{"compound": "Pt2AgCuAl4", "space_group": "Pmm2, orthorhombic", "system": "Ge atom occupying an Al lattice site (site 4 of 4), 1 in every 16 substituted", "method": "DFT (PBEsol)", "substitution energy [eV]": 1.05}
{"compound": "SnGe5SeTe5", "space_group": "Pm, monoclinic", "system": "Bi atom occupying a Sn lattice site, 1 in every 4 substituted", "method": "DFT (PBEsol)", "remark": "doubtful", "substitution energy [eV]": 0.71}
{"compound": "RbCaH2F", "space_group": "P4/mmm, tetragonal", "system": "Cs atom occupying a Rb lattice site, 1 in every 6 substituted", "method": "DFT (PBEsol)", "substitution energy [eV]": -0.11}
{"compound": "Cd5SeTe4", "space_group": "I-4m2, tetragonal", "system": "As atom occupying a Te lattice site (site 2 of 2), 1 in every 12 substituted", "method": "HSE06 hybrid DFT", "remark": "doubtful: it includes the strain energy of another functional's geometry", "substitution energy [eV]": 2.03}
{"compound": "Ga3Al5N4P4", "space_group": "Pm, monoclinic", "system": "Ge atom occupying a Ga lattice site (next to 3 N and 1 P), 1 in every 6 substituted", "method": "DFT (PBEsol)", "substitution energy [eV]": 1.04}
{"compound": "Ti2InN", "space_group": "P63/mmc, hexagonal", "system": "Pd atom occupying an In lattice site, 1 in every 8 substituted", "method": "SOGGA11", "substitution energy [eV]": -0.65}
{"compound": "In5AlSb6", "space_group": "P-4m2", "system": "Bi substituting for Sb (site 2 of 3), 1 in 24", "method": "DFT (PBEsol)", "substitution energy [eV]": 0.35}
{"compound": "copper aluminate", "space_group": "I41/amd, tetragonal", "system": "Se atom occupying a Cu lattice site, 1 in every 4 substituted", "method": "r2SCAN meta-GGA", "substitution energy [eV]": 2.96}